crystal, space group, functional, remark, Debye temperature from elastic wave velocities [K]
Al₂Sn, "I4/mmm, tetragonal", rev-vdW-DF2, doubtful: it relaxed to a cell whose proportions differ from the given one's by over 8%, 148.5